When a neutral Zn vacancy in Bi2Zn2Sb4Te4Se2S5 (P-3m1) is calculated with r2SCAN+rVV10, the change of the net moment by a vacancy is 0.00 μB.
We ran DFT (r2SCAN) on a neutral O vacancy in Ag2CuAsO4 (P1) and found that its change of the net moment by a vacancy is 0.00 μB.
We ran DFT (r2SCAN) on the Vac_O^0 defect in infinite-layer NiLaO2 and found that its change of the net moment by a vacancy is 0.85 μB.
When a neutral Pd vacancy in Sc4NiPd3 (Im-3m) is calculated with DFT (r2SCAN), the change of the net moment by a vacancy is 0.00 μB.
When the Vac_Ag^0 defect in Na4Ag2FeCl8 (sodium silver iron chloride) (I4/mmm) is calculated with r2SCAN+rVV10, the change of the net moment by a vacancy is 0.00 μB.
When the Vac_Ca^0 defect in intermetallic CaRhSn2 (Cmcm) is calculated with DFT (r2SCAN), the change of the net moment by a vacancy is 0.00 μB.
When the Vac_Be^0 defect in BeCN2 (P-1) is calculated with DFT (r2SCAN), the change of the net moment by a vacancy is 0.00 μB.
When the Vac_O^0 defect in Li2ZnZrO4 (lithium zinc zirconium oxide) (I-4m2) is calculated with DFT (r2SCAN), the change of the net moment by a vacancy is 0.00 μB.
We ran DFT (r2SCAN) on a neutral O vacancy in PbAl4O7 (C2/c) and found that its change of the net moment by a vacancy is 0.00 μB.
When the Vac_S^0 defect in Be2Ca2As2S (R-3m) is calculated with r2SCAN+rVV10, the change of the net moment by a vacancy is 0.00 μB.
When the Vac_Ga^0 defect in Al4Ga3MgLi7O15 (C2/m) is calculated with DFT (r2SCAN), the change of the net moment by a vacancy is 3 μB.
We ran r2SCAN+rVV10 on the Vac_In^0 defect in ordered InTe0.75Se0.25 (P2/c) and found that its change of the net moment by a vacancy is 0.00 μB.
When the Vac_Cu^0 defect in CuZrTaS5 (copper zirconium tantalum sulfide) (Cmc2_1) is calculated with DFT (r2SCAN), the change of the net moment by a vacancy is 0.00 μB.
When a neutral N vacancy in Li2ScHfN3 (R3m) is calculated with DFT (r2SCAN), the change of the net moment by a vacancy is 0.00 μB.
We ran r2SCAN+rVV10 on the Vac_Tl^0 defect in CsTlBr4 (cesium tetrabromothallate(III)) (P2_1/c) and found that its change of the net moment by a vacancy is 1 μB.
We ran r2SCAN+rVV10 on the Vac_Te^0 defect in Mg2Sr6Sb2Te5 (P-3m1) and found that its change of the net moment by a vacancy is 0.00 μB.
We ran DFT (r2SCAN) on the Vac_Mn^0 defect in Nd3MnSi5 (neodymium manganese silicide) (P-62m) (remark: 4f moments left out) and found that its change of the net moment by a vacancy is -3.66 μB.
We ran DFT (r2SCAN) on a neutral Dy vacancy in DyRuSi (Pnma) (remark: 4f moments left out) and found that its change of the net moment by a vacancy is 0.00 μB.
When a neutral Ag vacancy in Na4Ag2MnCl8 (P4/nmm) is calculated with r2SCAN+rVV10, the change of the net moment by a vacancy is 0.00 μB.
When the Vac_Zn^0 defect in Cs4ZnSe3 (cesium zinc selenide) (P2_1/m) is calculated with DFT (r2SCAN), the change of the net moment by a vacancy is 0.00 μB.
We ran DFT (r2SCAN) on the Vac_N^0 defect in Zr2Re7N14 (zirconium rhenium nitride) (Ama2) and found that its change of the net moment by a vacancy is 0.91 μB.
When the Vac_O^0 defect in FeMgLaCaO6 (Pc) is calculated with r2SCAN+rVV10, the change of the net moment by a vacancy is 1.95 μB.
We ran DFT (r2SCAN) on a neutral N vacancy in InHf29N40 (C2/m) and found that its change of the net moment by a vacancy is 0.00 μB.
When a neutral Mg vacancy in MgHfIr2 (Fm-3m) is calculated with DFT (r2SCAN), the change of the net moment by a vacancy is 0.00 μB.